First-principles data

We ran r2SCAN on aluminum incorporated on the zinc sublattice (site 1 of 3) in tetragonal Ca2PdZn4Si3 (space group P-4m2, tetragonal) (1 in 12) and found that its lattice constant a is 4.079 Å, its lattice constant c is 10.71 Å, its mean distance from the doped site to its 4 nearest neighbours is 2.518 Å and its change in volume per atom is 0.508 %.
We ran r2SCAN on gallium at a substitutional site (site 2 of 2) in 4H hexagonal Ag (6.25% Ga) and found that its lattice constant a is 2.896 Å, its lattice constant c is 9.466 Å, its mean distance from the doped site to its 12 nearest neighbours is 2.889 Å and its change in volume per atom is -0.689 %.
When rhombohedral SrCa2Zn2Si2 (space group R-3m, rhombohedral) is calculated with r2SCAN, the lattice constant a is 4.202 Å and the lattice constant c is 36.14 Å.
We ran r2SCAN on cubic TiRh7 (space group Fm-3m, cubic) and found that its lattice constant a is 7.618 Å.
When antimony incorporated on the tin sublattice in rhombohedral CoB2SnO6 (space group R-3, rhombohedral) (1 in 4) is calculated with r2SCAN, the lattice constant a is 4.742 Å, the lattice constant c is 14.97 Å, the mean distance from the doped site to its 6 nearest neighbours is 2.155 Å and the change in volume per atom is 1.195 %.
When tetragonal Sr2FeAlO6 (space group P4/mmm, tetragonal) is calculated with r2SCAN, the lattice constant a is 3.796 Å and the lattice constant c is 7.604 Å.
Experiment gives CeGaO3 (perovskite) a density of 7.333 g/cm³ (from unit-cell volume). We ran PBEsol on rhombohedral CeGaO3 (space group R-3c, rhombohedral) and found that its lattice constant a is 5.505 Å, its lattice constant c is 13.16 Å, its density is 7.435 g/cm³, its mean distance to the nearest neighbour is 2.048 Å and its mean distance from Ce to its 3 nearest neighbours is 2.359 Å.
We ran r2SCAN on Ga substituting for Pt (next to 4 Cu and 8 Pt) in WPt6Cu (space group P4/mmm) (1 in 24) and found that its lattice constant a is 3.930 Å, its lattice constant c is 7.661 Å, its mean distance from the doped site to its 12 nearest neighbours is 2.754 Å and its change in volume per atom is -0.302 %.
We ran PBEsol on iron incorporated on the nickel sublattice (next to 2 Co, 8 Ni and 2 Pd) in orthorhombic Co7Pd4Ni5 (space group Pmm2, orthorhombic) (20% Fe) and found that its lattice constant a is 2.568 Å, its lattice constant b is 4.121 Å, its lattice constant c is 17.60 Å, its mean distance from the doped site to its 12 nearest neighbours is 2.520 Å and its change in volume per atom is 0.381 %.
When orthorhombic ordered In0.875Al0.125As (space group Pmm2, orthorhombic) is calculated with r2SCAN, the lattice constant a is 4.281 Å, the lattice constant b is 8.566 Å and the lattice constant c is 12.09 Å.
We ran r2SCAN on gallium incorporated on the titanium sublattice in ilmenite NiTiO3 (1 in 8) (remark: not the ground state) and found that its lattice constant a is 5.014 Å, its lattice constant c is 13.67 Å, its mean distance from the doped site to its 6 nearest neighbours is 2.024 Å and its change in volume per atom is -0.815 %.
When sulfur incorporated on the nitrogen sublattice (next to 6 Ti) in hexagonal Ti2V2AlN3 (space group P6_3/mmc, hexagonal) (16.7% S) is calculated with r2SCAN, the lattice constant a is 2.989 Å, the lattice constant c is 23.47 Å, the mean distance from the doped site to its 6 nearest neighbours is 2.501 Å and the change in volume per atom is 6.560 %.